Calculated properties

Calculations on C<sub>6</sub>H<sub>4</sub>ClN<sub>3</sub> (space group P-1) (external pressure of 1 GPa) with PBEsol+D3(BJ) (remark: doubtful) yield a directionally averaged hole effective mass (harmonic mean) of 3.944 m_e.